First-principles data

At the r2SCAN meta-GGA level, interstitial H in amorphous In-Ga-Zn oxide (In:Ga:Zn = 2:1:1) (mean over sites) (remark: a learned potential made the glass; not checked against measurements) shows a lowest single-step proton hopping barrier between O atoms, charge state +1 of 0.71 eV.